DFT results

TiWTa4C6 [C2/m], +1.2% (100) biaxial strain by vdW-DF-cx => density of states within about 0.4 eV of the Fermi level 0.332 states/eV per atom, energy relative to the unstrained cell 5.931 meV/atom, mean in-plane stress, positive in tension 7.293 GPa
IrMoSiGe [Pmm2], pressurized to 9 GPa by WC => density of states within about 0.4 eV of the Fermi level 0.514 states/eV per atom
Sn3Sr2Ba2Si5 [Cm], -3% (001) biaxial strain, out-of-plane dimension fixed by DFT (r2SCAN) => density of states within about 0.4 eV of the Fermi level 0.166 states/eV per atom, mean in-plane stress, positive in tension -4.566 GPa
GaIn4CuS8 [F-43m] by LDA (VWN) => density of states within about 0.4 eV of the Fermi level 0.086 states/eV per atom
V2AgO4 [I41/amd], no spin by DFT-LDA (remark: doubtful) => density of states within about 0.4 eV of the Fermi level 0.914 states/eV per atom
TaSTe [F-43m] by DFT (PBE) (remark: doubtful: the average over energy may be far from the value at the Fermi level itself, and can even change the other way) => density of states within about 0.4 eV of the Fermi level 0.651 states/eV per atom
FeMgO2 [Pmmm], -0.5% (001) biaxial strain by DFT (PBEsol) (remark: doubtful) => density of states within about 0.4 eV of the Fermi level 0.695 states/eV per atom
TiTaNbCo9 [P4mm], -2% biaxial strain in the (001) plane by DFT (PBE) => density of states within about 0.4 eV of the Fermi level 1.165 states/eV per atom, energy relative to the unstrained cell 11.65 meV/atom, mean in-plane stress, positive in tension -7.832 GPa
MoHfN2 [P-6], uniaxially strained by +3% along [0001] by DFT (r2SCAN) => density of states within about 0.4 eV of the Fermi level 0.176 states/eV per atom
PdCl2 [Pnnm], keeping the CrCl2 lattice by DFT (PBE) => density of states within about 0.4 eV of the Fermi level 0.471 states/eV per atom
VMo2WTeO7 [Cm] by DFT-LDA => density of states within about 0.4 eV of the Fermi level 0.180 states/eV per atom
RhRu5 [Pmm2] by DFT (r2SCAN) => density of states within about 0.4 eV of the Fermi level 0.847 states/eV per atom
ZrHf5N6 [P-6m2], -2% (0001) biaxial strain by DFT (r2SCAN) => density of states within about 0.4 eV of the Fermi level 0.253 states/eV per atom, mean in-plane stress, positive in tension -14.09 GPa
Zr10SiAsSb6 [P-31m], uniaxially strained by +1% along [0001] by DFT-LDA => density of states within about 0.4 eV of the Fermi level 0.500 states/eV per atom, energy relative to the unstrained cell 1.140 meV/atom, uniaxial stress, positive in tension 1.720 GPa
magnetite (Fe3O4) by DFT (PBEsol) => density of states within about 0.4 eV of the Fermi level 0.485 states/eV per atom, spin polarisation near the Fermi level -67.99 %, largest spin moment on one atom 3.478 μB [lab value: ordered moment = 3.6 μB (single crystal, for Fe, 298 K, B (octahedral) site, possibly 1.2% Ti, room temperature uncertain)]
ReMoS2Te2 [Pm], pressurized to 2 GPa by r2SCAN+rVV10 (remark: doubtful: the average over energy may be far from the value at the Fermi level itself, and can even change the other way) => density of states within about 0.4 eV of the Fermi level 0.198 states/eV per atom
CrTaTe4 [P2/m], spins alternating (100) planes by rev-vdW-DF2 => density of states within about 0.4 eV of the Fermi level 0.426 states/eV per atom, largest spin moment on one atom 2.658 μB, energy relative to the ferromagnetic start -22.02 meV per Cr atom
NbV2TiO8 [Cmm2] by DFT-LDA => density of states within about 0.4 eV of the Fermi level 0.439 states/eV per atom, spin polarisation near the Fermi level 66.58 %, largest spin moment on one atom 1.333 μB
HfMoSi4 [Cmme], on the lattice of WMoSi4 by DFT (r2SCAN) (remark: doubtful) => density of states within about 0.4 eV of the Fermi level 0.273 states/eV per atom
HfZrTi4N6 [P3m1] by rSCAN => density of states within about 0.4 eV of the Fermi level 0.381 states/eV per atom
Hf3WTi2N6 [C2/m], on the lattice of Hf3ZrTi2N6 by DFT (r2SCAN) => density of states within about 0.4 eV of the Fermi level 0.429 states/eV per atom
Ni6LiP4 [P-6m2] by DFT (PBE) => density of states within about 0.4 eV of the Fermi level 0.527 states/eV per atom
AlFe2La3O9 [Cmmm] by LAK => density of states within about 0.4 eV of the Fermi level 0.132 states/eV per atom, spin polarisation near the Fermi level -16.65 %, largest spin moment on one atom 4.115 μB
CuNi2Ir [Pmmm] by SCAN => density of states within about 0.4 eV of the Fermi level 1.172 states/eV per atom, spin polarisation near the Fermi level -14.70 %, largest spin moment on one atom 0.421 μB
SnMo3S8 [Pmm2] by DFT-LDA (remark: doubtful: the average over energy may be far from the value at the Fermi level itself, and can even change the other way) => density of states within about 0.4 eV of the Fermi level 0.224 states/eV per atom
Ti2VHfO8 [Cmm2], +0.5% (100) biaxial strain by optB86b-vdW (remark: doubtful: the average over energy may be far from the value at the Fermi level itself, and can even change the other way) => density of states within about 0.4 eV of the Fermi level 0.278 states/eV per atom
MoWSn2Se8 [Imm2], uniaxial [001] strain of +2.4%, laterally clamped by SCAN => density of states within about 0.4 eV of the Fermi level 0.189 states/eV per atom
SnCoCu2Se4 [Fmm2], pressurized to 4.5 GPa by DFT (r2SCAN) => density of states within about 0.4 eV of the Fermi level 0.201 states/eV per atom, largest spin moment on one atom 2.097 μB
NbSSe [P-3m1], P-3m1 ordering, 10% unlike pairs by PBE+D3(BJ) (remark: doubtful) => density of states within about 0.4 eV of the Fermi level 0.688 states/eV per atom
Y3ReB7 [Cmcm] by DFT (PBEsol) (remark: doubtful) => density of states within about 0.4 eV of the Fermi level 0.275 states/eV per atom
Rh5B4 [P63/mmc], pressurized to 5 GPa by DFT (r2SCAN) (remark: doubtful) => density of states within about 0.4 eV of the Fermi level 0.306 states/eV per atom
Zr3NbN4 [P4/mmm] by optB88-vdW => density of states within about 0.4 eV of the Fermi level 0.384 states/eV per atom